DFT results

| formula | symmetry | case | method | remark | result |
|---|---|---|---|---|---|
| wurtzite zinc monoxide | P63mc | gold dopant on a zinc site (Au(Zn)), charge 0, spin 1/2, about Cs symmetry, nucleus: Zn with 4 O at 1.95 to 2.02 Å, 2.97 Å from the atom with the most spin, mean of 2 alike | PBEsol on HSE06 geometries | the isotropic part lacks core polarization | isotropic hyperfine coupling constant of ⁶⁷Zn -3.87 MHz; ⁶⁷Zn anisotropic hyperfine constant b (A∥ = a + 2b) -0.72 MHz |
| Zr3Cu4Ge2 | P-62m | r2SCAN structure | HSE06 | - | (ρ₀λ)_a, constant mean free path 33.7 ×10⁻¹⁶ Ω m²; product of bulk resistivity and electron mean free path for current along c, with constant mean free path 33.4 ×10⁻¹⁶ Ω m²; ρ×λ figure of merit (constant mean free path, from the isotropic average of the conductivity tensor) 33.6 ×10⁻¹⁶ Ω m² |
| polar orthorhombic (Pca21) ZrO2 with Y on 12.5% of the cation sites, Ge on 6.25% of the cation sites and compensating vacancies on 3.12% of the O sites | - | stress-free, one quasi-random Zr26Y4Ge2O62 cell, single domain, axis 1 the long one and 3 along the polarization as counted from fluorite | HSE06 | not checked against measurements; the polar phase is strongly distorted | e31 -0.14 C/m²; e32 -0.79 C/m²; e15 0.09 C/m²; e24 0.80 C/m² |
| Ir-Al compound IrAl | Pm-3m | freestanding [110]-oriented nanowire, 0.57 nm in diameter,, 8 atoms per unit cell, composition Al4Ir4 | r²SCAN | - | mean bond-length relaxation (d_relaxed − d_ideal)/d_ideal from the ideal cut -2.0 %; maximum internuclear distance across the wire 4.2 Å |